First-principles data

At the r²SCAN+U level, a neutral O vacancy in MgCo2Al6O12 (I41/amd) shows a ΔM_tot per vacancy of 0.00 μ_B.
According to r²SCAN+U, the (-114) face of Ni11Fe2O14 (P-1, triclinic) has an ionization potential (IP) of 5.18 eV.
According to band alignment in G0W0 (on r²SCAN's bands), the (001) face of TlGa5O8F2 (C2/m, monoclinic) has an IP (G0W0) of 11.02 eV and a G0W0 electron affinity of the most stable surface of 8.33 eV.
According to r2SCAN, Hf7Rh2B10 (Cmmm, orthorhombic) has a mass density of 11.96 g/cm3, a decomposition energy (negative if stable) of 25 meV/atom, a cohesive energy (E_coh) of 7.19 eV/atom and a density of states at the Fermi energy of 0.22 per eV per atom.
According to RPBE, Mo5ReAsTe7 (P-1, triclinic) (slab: large) has a DFT-RPBE adsorption energy E_ads of H of -0.17 eV, a DFT-RPBE adsorption energy E_ads of Cl of -0.65 eV and a hydrogen adsorption energy minus chlorine adsorption energy calculated with the RPBE functional of 0.48 eV.
At the DD-RSH-CAM with spin-orbit coupling level, RbBe2(BO3)F2 (R32) shows a calculated smallest vertical gap relative to the band gap E_g, both from DD-RSH-CAM of 0.00 eV.
At the r2SCAN level, BaTa2O6 (Pbam) (remark: without LO-TO splitting) shows a top zone-centre optical mode of 839 cm^-1.
According to r²SCAN+U+rVV10, CuSO4 (P-1) has a formation energy of -1.19 eV/atom. As measured, CuSO4 (Pnma) has a formation enthalpy of -184 kcal/mol (298 K, anhydrous crystalline).